α-Al₂O₃, interstitial F atom | r2SCAN meta-GGA | volume that one added F atom takes up: 10.1 Å³ | change of the cell's net moment with one F atom added: 1 μB
ordered W₀.₅Mo₀.₅ [Fd3̄m], interstitial F atom | MS2 | volume that one added F atom takes up: 11.5 Å³ | change of the cell's net moment with one F atom added: 0.00 μB